Compound; System; Functional; Remark; Result
hydroxylated (101) face of α-cristobalite SiO2 with 4.9 OH nm⁻² present as single silanols; "band of the C-C stretch of CH2 bonded to two C (mixed with the bend of CH bonded to two C and Ir; 2 modes per cell) at the reacting site after the step O-H* + Ir(MeCp)(chd) → O-Ir(chd)* + MeCpH (chd = 1,3-cyclohexadiene), 1.6 nm² cell"; r²SCAN+rVV10; "such values missed their lab check in r2SCAN+rVV10; the product may have lower forms"; intensity-weighted ⟨ν̃_harm⟩ 874 cm^-1
hydroxylated MgO(111), with 13.1 bridging OH per nm²; "band of the C-H stretch of CH3 bonded to N (the 3rd highest in wavenumber of 3 such; 6 modes per cell) at the reacting site after the step O-H* + Hf(NMe2)4 → O-Hf(NMe2)3* + HNMe2, 0.9 nm² cell"; PBEsol; "such values missed their lab check in r2SCAN+rVV10; the product may have lower forms"; intensity-weighted ⟨ν̃_harm⟩ 2804 cm^-1
bare (110)-oriented Mo; "band of the symmetric stretch of H bonded to Mo and Si (mixed with the antisymmetric stretch of H bonded to Mo and Si; one mode per cell) at the reacting site after the step SiH3* → SiH2* + H* (earlier: SiH4 dissociates at its bond to H), 1.1 nm² cell"; PBEsol; "such values missed their lab check in r2SCAN+rVV10; the product may have lower forms"; harm. freq. 1560 cm^-1
β-Si3N4(0001) functionalized with NH2 at 6.0/nm² and NH at 6.0/nm²; "band of the antisymmetric Si-N stretch of N bonded to two C and Si (mixed with the symmetric N-C stretch of CH3 bonded to N; one mode per cell) at the reacting site after the step N-H* + SiMe2(NMe2)2 → N-SiMe(NMe2)2* + CH4, 1.5 nm² cell"; r²SCAN+rVV10; "such values missed their lab check in r2SCAN+rVV10; the product may have lower forms"; "harm. freq. 672 cm^-1; harmonic vibrational frequency upon H-to-D isotopic substitution 571 cm^-1"